At the scalar-relativistic LDA level, the Be–Ne pair (neutral atoms, isolated) (spin-polarized (unrestricted), lowest state found) (remark: unlike r2SCAN's) shows a number of unpaired electrons (n_α − n_β) at r = 0.2 Å of 0.00 and a number of unpaired electrons (n_α − n_β) at r = 0.25 Å of 0.00.
According to scalar-relativistic r²SCAN, an isolated pair of neutral N and V atoms (lowest electronic state found, spin-unrestricted) has a number of unpaired electrons (n_α − n_β) at r = 1.4 Å of 2.
According to scalar-relativistic r²SCAN, the In–Re pair (neutral atoms, isolated) (spin-polarized (unrestricted), lowest state found) has a number of unpaired electrons (n_α − n_β) at r = 1.1 Å of 2, a number of unpaired electrons (n_α − n_β) at r = 1.2 Å of 2, a number of unpaired electrons (n_α − n_β) at r = 1.3 Å of 0.00, a number of unpaired electrons (n_α − n_β) at r = 1.4 Å of 2, a number of unpaired electrons (n_α − n_β) at r = 1.5 Å of 2 and a number of unpaired electrons (n_α − n_β) at r = 1.8 Å of 4.
According to scalar-relativistic Hartree-Fock, the Cs + Cs system (two neutral atoms in free space) (spin-polarized (unrestricted), lowest state found) (remark: unlike r2SCAN's) has a number of unpaired electrons (n_α − n_β) at r = 0.35 Å of 2, a number of unpaired electrons (n_α − n_β) at r = 0.7 Å of 0.00, a number of unpaired electrons (n_α − n_β) at r = 1.1 Å of 2, a number of unpaired electrons (n_α − n_β) at r = 1.2 Å of 2, a number of unpaired electrons (n_α − n_β) at r = 1.3 Å of 2 and a number of unpaired electrons (n_α − n_β) at r = 1.4 Å of 4.
According to scalar-relativistic r²SCAN, the N–Pt pair (neutral atoms, isolated) (spin-polarized (unrestricted), lowest state found) has a number of unpaired electrons (n_α − n_β) at r = 1.1 Å of 1, a number of unpaired electrons (n_α − n_β) at r = 1.2 Å of 1, a number of unpaired electrons (n_α − n_β) at r = 1.3 Å of 1, a number of unpaired electrons (n_α − n_β) at r = 1.4 Å of 1 and a number of unpaired electrons (n_α − n_β) at r = 1.5 Å of 1.
According to scalar-relativistic MP2, an isolated pair of neutral Ar and V atoms (lowest electronic state found, spin-unrestricted) (remark: unlike r2SCAN's) has a number of unpaired electrons (n_α − n_β) at r = 0.8 Å of 1, a number of unpaired electrons (n_α − n_β) at r = 1.3 Å of 3 and a number of unpaired electrons (n_α − n_β) at r = 1.4 Å of 3.
At the scalar-relativistic r²SCAN level, the Sn–Hg pair (neutral atoms, isolated) (spin-polarized (unrestricted), lowest state found) shows a number of unpaired electrons (n_α − n_β) at r = 1.5 Å of 2, a number of unpaired electrons (n_α − n_β) at r = 1.6 Å of 2, a number of unpaired electrons (n_α − n_β) at r = 1.8 Å of 2, a number of unpaired electrons (n_α − n_β) at r = 2 Å of 2, a number of unpaired electrons (n_α − n_β) at r = 2.2 Å of 2 and a number of unpaired electrons (n_α − n_β) at r = 2.4 Å of 2.
According to scalar-relativistic MP2, the Kr–Rb pair (neutral atoms, isolated) (spin-polarized (unrestricted), lowest state found) (remark: unlike r2SCAN's) has a number of unpaired electrons (n_α − n_β) at r = 1.3 Å of 1.
According to scalar-relativistic r²SCAN, an isolated pair of neutral Cl atoms (lowest electronic state found, spin-unrestricted) has a number of unpaired electrons (n_α − n_β) at r = 1 Å of 0.00, a number of unpaired electrons (n_α − n_β) at r = 1.1 Å of 0.00, a number of unpaired electrons (n_α − n_β) at r = 1.2 Å of 0.00, a number of unpaired electrons (n_α − n_β) at r = 1.3 Å of 0.00, a number of unpaired electrons (n_α − n_β) at r = 1.4 Å of 0.00 and a number of unpaired electrons (n_α − n_β) at r = 1.5 Å of 0.00.
According to scalar-relativistic MP2, the Al–Br pair (neutral atoms, isolated) (spin-polarized (unrestricted), lowest state found) (remark: unlike r2SCAN's) has a number of unpaired electrons (n_α − n_β) at r = 0.45 Å of 2 and a number of unpaired electrons (n_α − n_β) at r = 0.5 Å of 2.
According to scalar-relativistic r²SCAN, the Mo–Os pair (neutral atoms, isolated) (spin-polarized (unrestricted), lowest state found) has a number of unpaired electrons (n_α − n_β) at r = 0.45 Å of 4, a number of unpaired electrons (n_α − n_β) at r = 0.5 Å of 4, a number of unpaired electrons (n_α − n_β) at r = 0.6 Å of 4, a number of unpaired electrons (n_α − n_β) at r = 0.7 Å of 4, a number of unpaired electrons (n_α − n_β) at r = 0.9 Å of 2 and a number of unpaired electrons (n_α − n_β) at r = 1 Å of 2.
According to scalar-relativistic MP2, the La–Hf pair (neutral atoms, isolated) (spin-polarized (unrestricted), lowest state found) (remark: unlike r2SCAN's) has a number of unpaired electrons (n_α − n_β) at r = 0.7 Å of 3.
According to scalar-relativistic r²SCAN, an isolated pair of neutral He and Zn atoms (lowest electronic state found, spin-unrestricted) has a number of unpaired electrons (n_α − n_β) at r = 2 Å of 0.00, a number of unpaired electrons (n_α − n_β) at r = 2.2 Å of 0.00, a number of unpaired electrons (n_α − n_β) at r = 2.4 Å of 0.00, a number of unpaired electrons (n_α − n_β) at r = 2.6 Å of 0.00, a number of unpaired electrons (n_α − n_β) at r = 2.8 Å of 0.00 and a number of unpaired electrons (n_α − n_β) at r = 3 Å of 0.00.
According to scalar-relativistic ωB97M-V, the S–Y pair (neutral atoms, isolated) (spin-polarized (unrestricted), lowest state found) (remark: unlike r2SCAN's) has a number of unpaired electrons (n_α − n_β) at r = 1.2 Å of 1 and a number of unpaired electrons (n_α − n_β) at r = 1.3 Å of 1.
At the scalar-relativistic r²SCAN level, an isolated pair of neutral B and Sr atoms (lowest electronic state found, spin-unrestricted) shows a number of unpaired electrons (n_α − n_β) at r = 0.125 Å of 1, a number of unpaired electrons (n_α − n_β) at r = 0.15 Å of 1, a number of unpaired electrons (n_α − n_β) at r = 0.2 Å of 1, a number of unpaired electrons (n_α − n_β) at r = 0.25 Å of 1, a number of unpaired electrons (n_α − n_β) at r = 0.3 Å of 1 and a number of unpaired electrons (n_α − n_β) at r = 0.35 Å of 1.
At the scalar-relativistic r²SCAN level, the Sc–Ag pair (neutral atoms, isolated) (spin-polarized (unrestricted), lowest state found) (remark: spin-contaminated, so the true ground state's may differ) shows a number of unpaired electrons (n_α − n_β) at r = 0.6 Å of 2.
At the scalar-relativistic Hartree-Fock level, the Sn–Sb pair (neutral atoms, isolated) (spin-polarized (unrestricted), lowest state found) (remark: unlike r2SCAN's) shows a number of unpaired electrons (n_α − n_β) at r = 0.6 Å of 5.
At the scalar-relativistic PBE0 level, the Cl–Ag pair (neutral atoms, isolated) (spin-polarized (unrestricted), lowest state found) (remark: unlike r2SCAN's) shows a number of unpaired electrons (n_α − n_β) at r = 0.4 Å of 0.00.
According to scalar-relativistic Hartree-Fock, the Fe–Os pair (neutral atoms, isolated) (spin-polarized (unrestricted), lowest state found) (remark: unlike r2SCAN's) has a number of unpaired electrons (n_α − n_β) at r = 1.1 Å of 0.00, a number of unpaired electrons (n_α − n_β) at r = 1.5 Å of 4, a number of unpaired electrons (n_α − n_β) at r = 1.6 Å of 2, a number of unpaired electrons (n_α − n_β) at r = 1.8 Å of 8 and a number of unpaired electrons (n_α − n_β) at r = 2 Å of 8.
According to scalar-relativistic r²SCAN, the Ba–Bi pair (neutral atoms, isolated) (spin-polarized (unrestricted), lowest state found) has a number of unpaired electrons (n_α − n_β) at r = 1 Å of 1, a number of unpaired electrons (n_α − n_β) at r = 1.1 Å of 1, a number of unpaired electrons (n_α − n_β) at r = 1.2 Å of 1, a number of unpaired electrons (n_α − n_β) at r = 1.3 Å of 1, a number of unpaired electrons (n_α − n_β) at r = 1.4 Å of 1 and a number of unpaired electrons (n_α − n_β) at r = 1.5 Å of 1.
According to scalar-relativistic ωB97M-V, the S + S system (two neutral atoms in free space) (spin-polarized (unrestricted), lowest state found) (remark: unlike r2SCAN's) has a number of unpaired electrons (n_α − n_β) at r = 0.4 Å of 2, a number of unpaired electrons (n_α − n_β) at r = 0.45 Å of 2, a number of unpaired electrons (n_α − n_β) at r = 0.5 Å of 2, a number of unpaired electrons (n_α − n_β) at r = 0.6 Å of 2 and a number of unpaired electrons (n_α − n_β) at r = 0.7 Å of 2.
At the scalar-relativistic r²SCAN level, the Nb–Rh pair (neutral atoms, isolated) (spin-polarized (unrestricted), lowest state found) (remark: spin-contaminated, so the true ground state's may differ) shows a number of unpaired electrons (n_α − n_β) at r = 0.45 Å of 0.00, a number of unpaired electrons (n_α − n_β) at r = 0.7 Å of 2, a number of unpaired electrons (n_α − n_β) at r = 1.6 Å of 2, a number of unpaired electrons (n_α − n_β) at r = 1.8 Å of 2 and a number of unpaired electrons (n_α − n_β) at r = 2 Å of 2.
At the scalar-relativistic CCSD(T) level, the Ca–Sr pair (neutral atoms, isolated) (spin-polarized (unrestricted), lowest state found) (remark: unlike r2SCAN's) shows a number of unpaired electrons (n_α − n_β) at r = 0.9 Å of 2, a number of unpaired electrons (n_α − n_β) at r = 1.2 Å of 2, a number of unpaired electrons (n_α − n_β) at r = 2.6 Å of 0.00 and a number of unpaired electrons (n_α − n_β) at r = 2.8 Å of 0.00.
At the scalar-relativistic LDA level, an isolated pair of neutral Ca and Cd atoms (lowest electronic state found, spin-unrestricted) (remark: unlike r2SCAN's) shows a number of unpaired electrons (n_α − n_β) at r = 0.5 Å of 2 and a number of unpaired electrons (n_α − n_β) at r = 2.4 Å of 0.00.
According to scalar-relativistic CCSD(T), the Cl–Rb pair (neutral atoms, isolated) (spin-polarized (unrestricted), lowest state found) (remark: unlike r2SCAN's) has a number of unpaired electrons (n_α − n_β) at r = 1.1 Å of 0.00.
According to scalar-relativistic CCSD(T), the Cs–Ta pair (neutral atoms, isolated) (spin-polarized (unrestricted), lowest state found) (remark: less sure, as one determinant describes the pair poorly; unlike r2SCAN's) has a number of unpaired electrons (n_α − n_β) at r = 2.2 Å of 4.
According to scalar-relativistic r²SCAN, the Tl + Tl system (two neutral atoms in free space) (spin-polarized (unrestricted), lowest state found) (remark: spin-contaminated, so the true ground state's may differ) has a number of unpaired electrons (n_α − n_β) at r = 0.6 Å of 2.
At the scalar-relativistic Hartree-Fock level, the N + N system (two neutral atoms in free space) (spin-polarized (unrestricted), lowest state found) (remark: unlike r2SCAN's) shows a number of unpaired electrons (n_α − n_β) at r = 0.2 Å of 2, a number of unpaired electrons (n_α − n_β) at r = 0.35 Å of 2 and a number of unpaired electrons (n_α − n_β) at r = 0.4 Å of 2.
At the scalar-relativistic MP2 level, the Rb–Pb pair (neutral atoms, isolated) (spin-polarized (unrestricted), lowest state found) (remark: unlike r2SCAN's) shows a number of unpaired electrons (n_α − n_β) at r = 0.6 Å of 3.
According to scalar-relativistic r²SCAN, the Be–O pair (neutral atoms, isolated) (spin-polarized (unrestricted), lowest state found) has a number of unpaired electrons (n_α − n_β) at r = 0.05 Å of 0.00, a number of unpaired electrons (n_α − n_β) at r = 0.2 Å of 0.00, a number of unpaired electrons (n_α − n_β) at r = 0.25 Å of 0.00, a number of unpaired electrons (n_α − n_β) at r = 0.3 Å of 0.00, a number of unpaired electrons (n_α − n_β) at r = 0.35 Å of 0.00 and a number of unpaired electrons (n_α − n_β) at r = 0.4 Å of 0.00.
At the scalar-relativistic LDA level, the V–Xe pair (neutral atoms, isolated) (spin-polarized (unrestricted), lowest state found) (remark: unlike r2SCAN's) shows a number of unpaired electrons (n_α − n_β) at r = 0.7 Å of 1.
At the scalar-relativistic ωB97M-V level, the Ta–Au pair (neutral atoms, isolated) (spin-polarized (unrestricted), lowest state found) (remark: unlike r2SCAN's) shows a number of unpaired electrons (n_α − n_β) at r = 0.6 Å of 0.00, a number of unpaired electrons (n_α − n_β) at r = 1.6 Å of 2, a number of unpaired electrons (n_α − n_β) at r = 1.8 Å of 2, a number of unpaired electrons (n_α − n_β) at r = 2 Å of 2 and a number of unpaired electrons (n_α − n_β) at r = 2.2 Å of 2.